Calculated properties

Crystal  Space group  System  Method  Remark  Result  observed
Sm2SnSb  R-3m, no. 166  (10-11) surface plane  DFT (r2SCAN)  -  surface energy 0.8 J/m2  -
Hf2TiOs2Pd2  I4/mmm, no. 139  (001) surface plane  DFT (r2SCAN)  -  surface energy 1.7 J/m2  -
Zr2B3Bi  P-6m2  no spin  r2SCAN+rVV10  -  formation energy -0.9 eV/atom  -
TiGeO4  I-4m2, no. 119  -  r2SCAN+rVV10  -  volume 11 Å³/atom  -
CuHg2GaTe4  I-42m, no. 121  -  r2SCAN+rVV10  -  shear modulus 18 GPa; Young's modulus 49 GPa  -
beta-BiAsO4  -  -  hybrid DFT (HSE06)  -  magnetic moment 0.0 μB/atom  -
Cs6TlPb5Br18  P-1, no. 2  -  a fit to the RPA's screening (on r2SCAN's bands)  -  inverse range of the screening 1.07 Å⁻¹  -
CuAsTe  Pnma, no. 62  (312) surface plane  r2SCAN+rVV10  -  work function 5.1 eV  -
Fe2O3  C2/m, no. 12  (100) surface plane  r2SCAN+U+rVV10  -  surface energy 0.8 J/m2  Fe2O3 (haematite, R-3c): mean surface energy = 1.357 J/m² (surface free energy in vacuo)
PdSnTe4  P2/m  -  r2SCAN+rVV10  -  magnetic moment 0.0 μB/atom  -
Zn4GeTe5  P3m1, no. 156  -  hybrid DFT (HSE06)  -  theoretical band gap 1.6 eV  -
PbCdS2  R-3m, no. 166  -  r2SCAN+rVV10  -  density 6.94 g/cm³; energy above competing phases 34 meV/atom; cohesive energy 3.34 eV/atom  -
ZrSe  P4/nmm  -  DFT (r2SCAN)  -  density 6.75 g/cm³; energy above competing phases 157 meV/atom; cohesive energy 5.51 eV/atom; states at Fermi level 0.65 per eV per atom  -
Ga2BiSb  I-42d, no. 122  -  r2SCAN+rVV10  -  formation energy -0.1 eV/atom  -
Na2Ag2GaAl3O8  P1, no. 1  (011) surface plane  DFT (r2SCAN)  may be polar  surface energy 1.3 J/m2  -
Sr16Ge3As2Te7  P1, no. 1  (010) surface plane  r2SCAN+rVV10  -  surface energy 0.6 J/m2  -
IrCd4  Im-3m  (110) surface  DFT (r2SCAN)  -  adsorption energy of whole H2O in r2SCAN -0.31 eV  -
Sr2CuScO3Se  P4/nmm, no. 129  -  DFT (r2SCAN)  -  density 5.24 g/cm³; cohesive energy 5.51 eV/atom  -
Al4O3  Pmc21  -  r2SCAN+rVV10  -  volume 12 Å³/atom  -
MgIn2SnN4  Pc  (210) surface  r2SCAN+rVV10  -  surface energy 1.8 J/m2  -
IrVO4  P21/c, no. 14  -  hybrid DFT (HSE06)  -  largest atomic moment 0.83 μB; magnetisation 0.00 T  -
CsSr7Cu4(AsO4)7(SO4)  Pm, no. 6  -  r2SCAN+U  -  theoretical band gap 2.1 eV  -
Yb4Ta6C9  P2/m, no. 10  -  DFT (r2SCAN)  -  largest atomic moment 0.47 μB; magnetisation 0.00 T; size of the spin polarisation at Fermi level 0.00 %; lead of parallel spins over the best other order -5 meV per magnetic atom  -
Ca10V6O25  P1, no. 1  -  hybrid DFT (HSE06)  -  theoretical least direct gap 3.50 eV  -